## Fe2 La1 O5 Sr1 (P4/mmm, tetragonal)
r²SCAN results
net magnetization: 0.97 Bohr magnetons per atom

## Au1 Ni1 (R-3m, rhombohedral)
PBEsol+SOC results
net magnetization: 0.20 Bohr magnetons per atom

## Fe1 Ni1 Pd1 (Amm2, orthorhombic)
TM results
net magnetization: 1.31 Bohr magnetons per atom

## Hf1 S8 Sn2 V1 (P3m1, trigonal), (10-10)-layered antiferromagnetic order
r²SCAN+D3(BJ) results
net magnetization: 0.00 Bohr magnetons per atom

## Fe3 Mn2 Ni1 Pt2 (Pmm2, orthorhombic)
r²SCAN results
remark: not the ground state
net magnetization: 2.34 Bohr magnetons per atom

## Al2 Mn1 V1 (P4/mmm, tetragonal)
r²SCAN results
net magnetization: 0.83 Bohr magnetons per atom

## C1 Mn1 O3 (P2/c, monoclinic), magnetic ordering: 120° spiral
LDA results
net magnetization: 0.00 Bohr magnetons per atom

## Ag2 Co1 Si1 Te4 (I-42m, tetragonal), +0.8% (001) biaxial strain
HSE results
net magnetization: 0.37 Bohr magnetons per atom

## F6 Fe1 Rb1 (R-3, rhombohedral)
vdW-DF-cx results
net magnetization: 0.38 Bohr magnetons per atom

## Pt2PdNi3 (P3m1)
HSE12 results
net magnetization: 0.74 Bohr magnetons per atom

## RuPtPdCu (F-43m), on the lattice of FePtPdCu
HSE12s results
net magnetization: 0.88 Bohr magnetons per atom

## Al4 Co1 Ni1 O8 (F-43m, cubic)
HSE results
remark: not the ground state
net magnetization: 0.36 Bohr magnetons per atom

## Al2 Cr1 Mn1 Rh4 (P4/mmm, tetragonal)
OFR2 results
net magnetization: 0.88 Bohr magnetons per atom

## Ge1 Mn2 V1 (P4/mmm, tetragonal), with the lattice vectors of VMn2Si
TM results
net magnetization: 0.25 Bohr magnetons per atom

## Cu14 Mo1 V1 (Imm2, orthorhombic)
SOGGA results
net magnetization: 0.13 Bohr magnetons per atom

## C1 Fe2 Ru1 Zn1 (P4/mmm, tetragonal), uniaxial [001] strain of +3.6%
PBEsol+SOC results
net magnetization: 0.77 Bohr magnetons per atom

## ordered MnP0.25As0.75 (Pm, monoclinic), uniaxial [001] strain of +3.6%
r²SCAN results
net magnetization: 1.07 Bohr magnetons per atom

## Co1 Hf1 Mn1 Rh1 (F-43m, cubic)
WC results
net magnetization: 1.23 Bohr magnetons per atom

## K1 Te2 Ti1 (R3m, rhombohedral)
GGA-PBEsol results
net magnetization: 0.24 Bohr magnetons per atom

## Nd2 Ni1 O4 (I4/mmm, tetragonal)
GGA-PBEsol results
net magnetization: 0.76 Bohr magnetons per atom

## Cr1 I6 Mn2 (C2/m, monoclinic), ε_biax = +1% in the (001) plane, all other strains zero
BEEF-vdW results
net magnetization: 1.56 Bohr magnetons per atom

## Mn2 Pt1 Ti1 (P4/mmm, tetragonal), FM configuration
r²SCAN results
net magnetization: 1.46 Bohr magnetons per atom

## Mn2 Ni9 Sb1 (P4/mmm, tetragonal)
r²SCAN results
net magnetization: 0.97 Bohr magnetons per atom

## Ca2CrI6 (P-31m), at 1 GPa
rev-vdW-DF2 results
net magnetization: 0.44 Bohr magnetons per atom